DFT results

According to r²SCAN, YMg9Ag3 (C2/m) has an average QTAIM atomic volume of Y of 21.6 Å3, an average QTAIM atomic volume of Mg of 11.7 Å3 and an average QTAIM atomic volume of Ag of 49.6 Å3.
At the r²SCAN level, Y6PdCu5 (Cmmm) shows an average QTAIM atomic volume of Y of 16.5 Å3, an average QTAIM atomic volume of Pd of 28.9 Å3 and an average QTAIM atomic volume of Cu of 24.6 Å3.
According to r²SCAN, the Ca-Mg compound CaMg2 (Fd-3m) has an average QTAIM atomic volume of Ca of 18.3 Å3 and an average QTAIM atomic volume of Mg of 33.3 Å3.
According to r²SCAN+rVV10, the rubidium lithium ruthenium chloride RbLiRuCl6 (P312) has an average QTAIM atomic volume of Rb of 28.5 Å3, an average QTAIM atomic volume of Li of 3.5 Å3, an average QTAIM atomic volume of Ru of 12.5 Å3 and an average QTAIM atomic volume of Cl of 30.6 Å3.
According to r²SCAN+rVV10, LiH2Cl (Amm2) has an average QTAIM atomic volume of Li of 3.7 Å3, an average QTAIM atomic volume of H of 9.3 Å3 and an average QTAIM atomic volume of Cl of 39.7 Å3.
At the r²SCAN level, the Hf-Co-Rh-In compound HfCoRhIn (F-43m) shows an average QTAIM atomic volume of Hf of 13.2 Å3, an average QTAIM atomic volume of Co of 14.7 Å3, an average QTAIM atomic volume of Rh of 20.0 Å3 and an average QTAIM atomic volume of In of 16.4 Å3.
According to r²SCAN, the Ba-Ag-Al compound BaAg2Al6 (P4/mmm) has an average QTAIM atomic volume of Ba of 27.1 Å3, an average QTAIM atomic volume of Ag of 27.9 Å3 and an average QTAIM atomic volume of Al of 16.9 Å3.
At the r²SCAN+U level, TlAg2NiF8 (P2/m) shows an average QTAIM atomic volume of Tl of 16.0 Å3, an average QTAIM atomic volume of Ag of 17.0 Å3, an average QTAIM atomic volume of Ni of 9.0 Å3 and an average QTAIM atomic volume of F of 14.7 Å3.
At the r²SCAN level, the Y-Ru-Ag compound Y6Ru2Ag (Immm) shows an average QTAIM atomic volume of Y of 21.1 Å3, an average QTAIM atomic volume of Ru of 32.9 Å3 and an average QTAIM atomic volume of Ag of 38.6 Å3.
At the r²SCAN+rVV10 level, Ba5RhI5 (C2/m) shows an average QTAIM atomic volume of Ba of 31.0 Å3, an average QTAIM atomic volume of Rh of 47.7 Å3 and an average QTAIM atomic volume of I of 56.2 Å3.
According to r²SCAN, the titanium manganese zinc carbide Ti4Mn2Zn3C3 (C2/c) has an average QTAIM atomic volume of Ti of 9.8 Å3, an average QTAIM atomic volume of Mn of 11.4 Å3, an average QTAIM atomic volume of Zn of 19.0 Å3 and an average QTAIM atomic volume of C of 11.8 Å3.
According to r²SCAN, Pd3Au2Bi2 (C2/m) has an average QTAIM atomic volume of Pd of 17.3 Å3, an average QTAIM atomic volume of Au of 20.7 Å3 and an average QTAIM atomic volume of Bi of 20.8 Å3.